Computed values

When the reaction InCH3(g) → InCH3* (adsorption of a growth species) on clean GaP(110) slab (calculated in a cell of 1.25 square nanometers) is calculated with rev-vdW-DF2//r2SCAN+rVV10 (remark: not checked against measurements), the energy of adsorption (negative = bound) is -1.81 eV.
When atomic silicon on the stepped (211) surface of rhodium (Si areal density 1.4 nm⁻², minimum-energy site) is calculated with RPBE on rescaled rev-vdW-DF2 geometries (remark: the same calculation in rev-vdW-DF2 missed its lab check on pure metals), the adsorption energy of Si relative to elemental solid Si, negative if exothermic is -2.06 eV.
We ran RPBE-D3(0) on r2SCAN+rVV10 geometries on one H2 molecule on free-standing monolayer 1H-WS2 with a vacancy of one W and three of its S neighbours (cut from the upper face) (remark: r2SCAN+rVV10 missed its lab check on the few such cases measured; the defect has reconstructed, with an atom moved to another site; the molecule can also react with the sheet) and found that its adsorption energy in the physisorption well on the upper side, negative if bound is -0.095 eV.
We ran r2SCAN+rVV10 on rescaled rev-vdW-DF2 geometries on atomic H on the TiN(100) surface (H areal density 1.4 nm⁻², minimum-energy site) (remark: the same calculation in rev-vdW-DF2 missed its lab check on pure metals; run without spin, though it may be magnetic) and found that its ΔE_H = E(H*) − E(*) − ½ E(H2, gas) is 0.14 eV.
We ran RPBE//r2SCAN+rVV10 on the reaction AlCH3(g) → AlCH3* (adsorption of a growth species) on clean InN(0001)-2×2 with In adatoms (1.30 nm² cell) (remark: not checked against measurements; its electronic state is in doubt) and found that its adsorption energy Ead (more negative means stronger binding) is -2.42 eV.
When atomic S on the Si/Ti-terminated C54-TiSi2(131) surface (cell axes ordered a < b < c, 1.4 S/nm², global-minimum site) is calculated with BEEF-vdW on rescaled rev-vdW-DF2 geometries (remark: the same calculation in rev-vdW-DF2 missed its lab check on pure metals), the energy change on adsorbing one sulfur atom from gaseous H2S, leaving H2 in the gas phase (negative if energy is released) is -2.23 eV.
When the reaction GaCl(g) → GaCl* (adsorption of a growth species) on clean AlAs(110) (1.36 nm² cell) is calculated with r2SCAN+rVV10 (remark: not checked against measurements), the energy of adsorption (negative = bound) is -1.81 eV.
When atomic F on the N-terminated ε-TaN(10-11) surface (F areal density 1.2 nm⁻², minimum-energy site) is calculated with BEEF-vdW on rescaled rev-vdW-DF2 geometries (remark: the same calculation in rev-vdW-DF2 missed its lab check on pure metals), the chemisorption energy of F relative to HF(g) − ½ H2(g), negative if exothermic is -2.45 eV.